DFT results

According to rev-vdW-DF2, GaAlO₃ (R3m, #160) has a lowest optical phonon frequency at Γ (imaginary shown as negative) of 111.2 cm-1 and a κph ∥ c at 300 K of 4.483 W m-1 K-1.